Simulation summary

Formula; Case; Theory; Remark; Result
the gas-phase reaction TaF(OH)4 → TaF(OH)3 + OH; -; CCSD(T)//PBE0-D3(BJ); not checked against measurements; bond dissociation enthalpy at 298 K 489.5 kJ/mol
gas-phase reaction TeMe(NMe2) → TeMe + NMe2; -; CCSD(T)//PBE0-D3(BJ); "not checked against measurements; spin-orbit coupling is treated only roughly"; bond dissociation enthalpy at 298 K 176.1 kJ/mol
the gas-phase reaction AlEt3(PH3) → AlEt3 + PH3; -; ωB97M(2)//PBE0-D3(BJ); this method missed its lab check; bond dissociation enthalpy at 298 K 43.6 kJ/mol
gas-phase reaction BMe2(hfac) → BMe2 + hfac; hfac: hexafluoroacetylacetonato; PBE0-D3(BJ); not checked against measurements; "bond dissociation enthalpy at 298 K 538.6 kJ/mol; entropy of reaction at 298 K and 1 bar 230 J/(mol K)"